Computed values

| formula | space group | case | functional | isotropic part of the ¹⁷O hyperfine tensor [MHz] | axial component of the ¹⁷O hyperfine tensor, (A∥ − A_iso)/2 [MHz] | nuclear quadrupole coupling constant of ¹⁷O [MHz] | net unpaired spin inside the atomic Voronoi polyhedron [electrons] |
|---|---|---|---|---|---|---|---|
| quartz (silica) | No. 154 | gold incorporated on the silicon sublattice, charge +1, spin 1, about C1 symmetry, nucleus: O with 2 Si at 1.60 to 1.62 Å, 4.21 Å from the atom with the most spin | DD-PBE0 on HSE06 geometries | -0.57 | -3.19 | -4.95 | 0.032 |